Simulation summary

| formula | space group | method | density of states within about 0.2 eV of the Fermi level [states/eV per atom] |
|---|---|---|---|
| Mg3TiRh4 | P4/mmm | LAK | 0.350 |